[ωB97X-D3(BJ)] the reactant complex of the gas-phase protolysis NbCl5 + (CH3)2NNH2 → Nb(CH3N(CH3)NH)Cl4 + HCl, singlet: r(Nb–Cl) of the scissile bond = 2.32 angstrom, Nb-Cl MBO (bond broken on reaction) = 1.11, r(H–N) of the scissile bond = 1.02 angstrom, H-N MBO (bond broken on reaction) = 0.95, r_Nb–N (bond formed during the reaction) = 2.36 angstrom, Nb-N Mayer bond order (bond formed by the reaction) = 0.41